Computed values

With r2SCAN+rVV10, we obtain for wurtzite GaN doped with 33.3% Yb on the cation sites (zero stress, one Ga32Yb16N48 special quasirandom structure (SQS)) (remark: not checked against measurements) a k_t² of 11.6 %.
With PBEsol, we obtain for wurtzite Al0.67Sc0.33N with B on 16.7% of the cation sites (stress-free, one quasi-random Al24Sc16B8N48 cell) (remark: the same calculation in r2SCAN+rVV10 missed its lab check) a k_t² of 20.0 %.